DFT results

When PbBiCuTe3 in Pnma is calculated with r2SCAN, harmonic, the min ω_opt(Γ) (r2SCAN, < 0 if imaginary) is 9 cm^-1, the highest optical phonon frequency at the Gamma point calculated with r2SCAN without LO/TO splitting is 157 cm^-1, the ω_min at cell-doubling q-points (r2SCAN, negative if imaginary) is 5 cm^-1 and the maximum phonon energy ħω_max (r²SCAN) is 158 cm^-1.
We ran r2SCAN, harmonic on triclinic LiCa₃Ni₈O₁₆ in P1 and found that its min ω_opt(Γ) (r2SCAN, < 0 if imaginary) is 94 cm^-1, its highest optical phonon frequency at the Gamma point calculated with r2SCAN without LO/TO splitting is 612 cm^-1, its ω_min at cell-doubling q-points (r2SCAN, negative if imaginary) is 51 cm^-1, its r²SCAN minimum phonon frequency (negative if imaginary, otherwise set to 0) is 0 cm^-1, its maximum phonon energy ħω_max (r²SCAN) is 613 cm^-1 and its mean phonon wavenumber at the r²SCAN level is 363 cm^-1.
We ran harmonic phonons (r2SCAN, with PBEsol+U's Born charges) on tetragonal Li₃MgNiO₂F₃ in P4/nmm and found that its min ω_opt(Γ) (r2SCAN, < 0 if imaginary) is 75 cm^-1, its highest optical phonon frequency at the Gamma point calculated with r2SCAN without LO/TO splitting is 665 cm^-1, its ω_min at cell-doubling q-points (r2SCAN, negative if imaginary) is 32 cm^-1, its r²SCAN minimum phonon frequency (negative if imaginary, otherwise set to 0) is 0 cm^-1, its maximum phonon energy ħω_max (r²SCAN) is 687 cm^-1 and its mean phonon wavenumber at the r²SCAN level is 337 cm^-1.
When tetragonal TaWN in P4/nmm is calculated with r2SCAN, harmonic, the min ω_opt(Γ) (r2SCAN, < 0 if imaginary) is 113 cm^-1, the highest optical phonon frequency at the Gamma point calculated with r2SCAN without LO/TO splitting is 607 cm^-1, the ω_min at cell-doubling q-points (r2SCAN, negative if imaginary) is 61 cm^-1, the r²SCAN minimum phonon frequency (negative if imaginary, otherwise set to 0) is 0 cm^-1, the maximum phonon energy ħω_max (r²SCAN) is 610 cm^-1 and the mean phonon wavenumber at the r²SCAN level is 288 cm^-1.
We ran r2SCAN, harmonic on CoO2 in Pa-3 and found that its min ω_opt(Γ) (r2SCAN, < 0 if imaginary) is 289 cm^-1, its highest optical phonon frequency at the Gamma point calculated with r2SCAN without LO/TO splitting is 673 cm^-1, its ω_min at cell-doubling q-points (r2SCAN, negative if imaginary) is 181 cm^-1, its r²SCAN minimum phonon frequency (negative if imaginary, otherwise set to 0) is 0 cm^-1, its maximum phonon energy ħω_max (r²SCAN) is 687 cm^-1 and its mean phonon wavenumber at the r²SCAN level is 469 cm^-1.
We ran r2SCAN, harmonic on tetragonal Li₇Sr₃Mg₃O₃F₁₃ in P4/nmm and found that its min ω_opt(Γ) (r2SCAN, < 0 if imaginary) is 30 cm^-1, its highest optical phonon frequency at the Gamma point calculated with r2SCAN without LO/TO splitting is 669 cm^-1, its ω_min at cell-doubling q-points (r2SCAN, negative if imaginary) is 15 cm^-1, its r²SCAN minimum phonon frequency (negative if imaginary, otherwise set to 0) is 0 cm^-1, its maximum phonon energy ħω_max (r²SCAN) is 737 cm^-1 and its mean phonon wavenumber at the r²SCAN level is 304 cm^-1.
When rhombohedral MgSnF₆ in R3̄ (element: Sn) is calculated with r2SCAN, harmonic, the min ω_opt(Γ) (r2SCAN, < 0 if imaginary) is 111 cm^-1, the highest optical phonon frequency at the Gamma point calculated with r2SCAN without LO/TO splitting is 628 cm^-1, the ω_min at cell-doubling q-points (r2SCAN, negative if imaginary) is 65 cm^-1, the r²SCAN minimum phonon frequency (negative if imaginary, otherwise set to 0) is 0 cm^-1, the maximum phonon energy ħω_max (r²SCAN) is 667 cm^-1 and the mean phonon wavenumber at the r²SCAN level is 304 cm^-1.
When Sc2RuGe in F-43m is calculated with r2SCAN, harmonic, the min ω_opt(Γ) (r2SCAN, < 0 if imaginary) is 113 cm^-1, the highest optical phonon frequency at the Gamma point calculated with r2SCAN without LO/TO splitting is 281 cm^-1, the ω_min at cell-doubling q-points (r2SCAN, negative if imaginary) is 37 cm^-1, the r²SCAN minimum phonon frequency (negative if imaginary, otherwise set to 0) is 0 cm^-1, the maximum phonon energy ħω_max (r²SCAN) is 319 cm^-1 and the mean phonon wavenumber at the r²SCAN level is 175 cm^-1.
When trigonal Ta₄MoSe₁₀ in P3̄m1 is calculated with r2SCAN+rVV10, harmonic, the min ω_opt(Γ) (r2SCAN, < 0 if imaginary) is 13 cm^-1, the highest optical phonon frequency at the Gamma point calculated with r2SCAN without LO/TO splitting is 300 cm^-1, the ω_min at cell-doubling q-points (r2SCAN, negative if imaginary) is -186 cm^-1, the largest imaginary phonon frequency from dispersion-corrected r2SCAN (given as negative, 0 if none) is -186 cm^-1 and the maximum phonon energy ħω_max (r²SCAN) is 300 cm^-1.
When NF3 in P213 is calculated with r2SCAN+rVV10, harmonic, the min ω_opt(Γ) (r2SCAN, < 0 if imaginary) is 22 cm^-1, the highest optical phonon frequency at the Gamma point calculated with r2SCAN without LO/TO splitting is 1051 cm^-1, the ω_min at cell-doubling q-points (r2SCAN, negative if imaginary) is 6 cm^-1, the r²SCAN minimum phonon frequency (negative if imaginary, otherwise set to 0) is 0 cm^-1, the maximum phonon energy ħω_max (r²SCAN) is 1056 cm^-1 and the mean phonon wavenumber at the r²SCAN level is 390 cm^-1.
When rhombohedral ZnAl₄ON₄ in R3m is calculated with r2SCAN, harmonic, the min ω_opt(Γ) (r2SCAN, < 0 if imaginary) is 95 cm^-1, the highest optical phonon frequency at the Gamma point calculated with r2SCAN without LO/TO splitting is 856 cm^-1, the ω_min at cell-doubling q-points (r2SCAN, negative if imaginary) is 56 cm^-1, the r²SCAN minimum phonon frequency (negative if imaginary, otherwise set to 0) is 0 cm^-1, the maximum phonon energy ħω_max (r²SCAN) is 883 cm^-1 and the mean phonon wavenumber at the r²SCAN level is 490 cm^-1.
We ran r2SCAN, harmonic on orthorhombic MgSnO₂F₂ in Pmmm (element: Sn) and found that its min ω_opt(Γ) (r2SCAN, < 0 if imaginary) is 76 cm^-1, its highest optical phonon frequency at the Gamma point calculated with r2SCAN without LO/TO splitting is 771 cm^-1, its ω_min at cell-doubling q-points (r2SCAN, negative if imaginary) is 45 cm^-1, its r²SCAN minimum phonon frequency (negative if imaginary, otherwise set to 0) is 0 cm^-1, its maximum phonon energy ħω_max (r²SCAN) is 776 cm^-1 and its mean phonon wavenumber at the r²SCAN level is 347 cm^-1.
When orthorhombic Ni₃Ge₂ in Pmmn is calculated with r2SCAN, harmonic, the min ω_opt(Γ) (r2SCAN, < 0 if imaginary) is 75 cm^-1, the highest optical phonon frequency at the Gamma point calculated with r2SCAN without LO/TO splitting is 319 cm^-1, the ω_min at cell-doubling q-points (r2SCAN, negative if imaginary) is 25 cm^-1, the r²SCAN minimum phonon frequency (negative if imaginary, otherwise set to 0) is 0 cm^-1, the maximum phonon energy ħω_max (r²SCAN) is 325 cm^-1 and the mean phonon wavenumber at the r²SCAN level is 178 cm^-1.
We ran r2SCAN, harmonic on hexagonal HfTaP₂ in P6₃/mmc and found that its min ω_opt(Γ) (r2SCAN, < 0 if imaginary) is 63 cm^-1, its highest optical phonon frequency at the Gamma point calculated with r2SCAN without LO/TO splitting is 388 cm^-1, its ω_min at cell-doubling q-points (r2SCAN, negative if imaginary) is 30 cm^-1, its r²SCAN minimum phonon frequency (negative if imaginary, otherwise set to 0) is 0 cm^-1, its maximum phonon energy ħω_max (r²SCAN) is 391 cm^-1 and its mean phonon wavenumber at the r²SCAN level is 211 cm^-1.
We ran r2SCAN, harmonic on tetragonal Zr₄RhN₂ in I4/mmm and found that its min ω_opt(Γ) (r2SCAN, < 0 if imaginary) is 75 cm^-1, its highest optical phonon frequency at the Gamma point calculated with r2SCAN without LO/TO splitting is 479 cm^-1, its ω_min at cell-doubling q-points (r2SCAN, negative if imaginary) is 41 cm^-1, its r²SCAN minimum phonon frequency (negative if imaginary, otherwise set to 0) is 0 cm^-1, its maximum phonon energy ħω_max (r²SCAN) is 517 cm^-1 and its mean phonon wavenumber at the r²SCAN level is 248 cm^-1.
We ran r2SCAN, harmonic on tetragonal NiMn₅N₅ in P4/mmm and found that its min ω_opt(Γ) (r2SCAN, < 0 if imaginary) is 101 cm^-1, its highest optical phonon frequency at the Gamma point calculated with r2SCAN without LO/TO splitting is 625 cm^-1, its ω_min at cell-doubling q-points (r2SCAN, negative if imaginary) is 50 cm^-1, its r²SCAN minimum phonon frequency (negative if imaginary, otherwise set to 0) is 0 cm^-1, its maximum phonon energy ħω_max (r²SCAN) is 628 cm^-1 and its mean phonon wavenumber at the r²SCAN level is 319 cm^-1.
We ran r2SCAN, harmonic on rhombohedral LaAlF₆ in R3̄m and found that its min ω_opt(Γ) (r2SCAN, < 0 if imaginary) is -50 cm^-1, its highest optical phonon frequency at the Gamma point calculated with r2SCAN without LO/TO splitting is 619 cm^-1, its ω_min at cell-doubling q-points (r2SCAN, negative if imaginary) is 79 cm^-1, its r²SCAN minimum phonon frequency (negative if imaginary, otherwise set to 0) is -50 cm^-1 and its maximum phonon energy ħω_max (r²SCAN) is 717 cm^-1.
When SrWSiN4 in P63 is calculated with r2SCAN, harmonic, the min ω_opt(Γ) (r2SCAN, < 0 if imaginary) is 56 cm^-1, the highest optical phonon frequency at the Gamma point calculated with r2SCAN without LO/TO splitting is 1105 cm^-1, the ω_min at cell-doubling q-points (r2SCAN, negative if imaginary) is 40 cm^-1, the r²SCAN minimum phonon frequency (negative if imaginary, otherwise set to 0) is 0 cm^-1, the maximum phonon energy ħω_max (r²SCAN) is 1108 cm^-1 and the mean phonon wavenumber at the r²SCAN level is 441 cm^-1.
We ran r2SCAN, harmonic on tetragonal ScNbO₄ in I4₁md and found that its min ω_opt(Γ) (r2SCAN, < 0 if imaginary) is 85 cm^-1, its highest optical phonon frequency at the Gamma point calculated with r2SCAN without LO/TO splitting is 822 cm^-1, its ω_min at cell-doubling q-points (r2SCAN, negative if imaginary) is -32 cm^-1, its r²SCAN minimum phonon frequency (negative if imaginary, otherwise set to 0) is -32 cm^-1 and its maximum phonon energy ħω_max (r²SCAN) is 835 cm^-1.
When triclinic PbMo₄Re₂Se₂S₆ in P1̄ (element: Pb) is calculated with r2SCAN, harmonic, the min ω_opt(Γ) (r2SCAN, < 0 if imaginary) is -16 cm^-1, the highest optical phonon frequency at the Gamma point calculated with r2SCAN without LO/TO splitting is 441 cm^-1, the ω_min at cell-doubling q-points (r2SCAN, negative if imaginary) is -15 cm^-1, the r²SCAN minimum phonon frequency (negative if imaginary, otherwise set to 0) is -16 cm^-1 and the maximum phonon energy ħω_max (r²SCAN) is 444 cm^-1.
When trigonal ScGa₂RhO₆ in P3̄m1 is calculated with r2SCAN, harmonic, the min ω_opt(Γ) (r2SCAN, < 0 if imaginary) is 99 cm^-1, the highest optical phonon frequency at the Gamma point calculated with r2SCAN without LO/TO splitting is 677 cm^-1, the ω_min at cell-doubling q-points (r2SCAN, negative if imaginary) is 55 cm^-1, the r²SCAN minimum phonon frequency (negative if imaginary, otherwise set to 0) is 0 cm^-1, the maximum phonon energy ħω_max (r²SCAN) is 724 cm^-1 and the mean phonon wavenumber at the r²SCAN level is 391 cm^-1.
When rhombohedral Mg₇Ti₉N₁₆ in R3̄m is calculated with r2SCAN, harmonic, the min ω_opt(Γ) (r2SCAN, < 0 if imaginary) is 86 cm^-1, the highest optical phonon frequency at the Gamma point calculated with r2SCAN without LO/TO splitting is 698 cm^-1, the ω_min at cell-doubling q-points (r2SCAN, negative if imaginary) is 73 cm^-1, the r²SCAN minimum phonon frequency (negative if imaginary, otherwise set to 0) is 0 cm^-1, the maximum phonon energy ħω_max (r²SCAN) is 698 cm^-1 and the mean phonon wavenumber at the r²SCAN level is 407 cm^-1.
When triclinic Cr₂SiO₅ in P1̄ is calculated with harmonic phonons (r2SCAN, with PBEsol+U's Born charges), the min ω_opt(Γ) (r2SCAN, < 0 if imaginary) is 157 cm^-1, the highest optical phonon frequency at the Gamma point calculated with r2SCAN without LO/TO splitting is 965 cm^-1, the ω_min at cell-doubling q-points (r2SCAN, negative if imaginary) is 94 cm^-1, the r²SCAN minimum phonon frequency (negative if imaginary, otherwise set to 0) is 0 cm^-1, the maximum phonon energy ħω_max (r²SCAN) is 1032 cm^-1 and the mean phonon wavenumber at the r²SCAN level is 480 cm^-1.
When Ti2TaS6 in P-31m (at: M) is calculated with r2SCAN+rVV10, harmonic, the min ω_opt(Γ) (r2SCAN, < 0 if imaginary) is 86 cm^-1, the highest optical phonon frequency at the Gamma point calculated with r2SCAN without LO/TO splitting is 393 cm^-1, the ω_min at cell-doubling q-points (r2SCAN, negative if imaginary) is 32 cm^-1, the r²SCAN minimum phonon frequency (negative if imaginary, otherwise set to 0) is 0 cm^-1, the maximum phonon energy ħω_max (r²SCAN) is 410 cm^-1 and the mean phonon wavenumber at the r²SCAN level is 236 cm^-1.